| compound | case | method | remark | isotropic ¹¹⁹Sn hyperfine coupling constant A_iso [MHz] | A_dip(¹¹⁹Sn) (A∥ = A_iso + 2A_dip) [MHz] |
|---|---|---|---|---|---|
| cassiterite (SnO2) | C at the O position (C_O), charge -1, spin 1/2, about C2v symmetry, nucleus: Sn with 6 O at 1.99 to 2.08 Å, 4.72 Å from the atom with the most spin | r²SCAN on HSE06 geometries | the isotropic part lacks core polarization | 52.8 | 0.88 |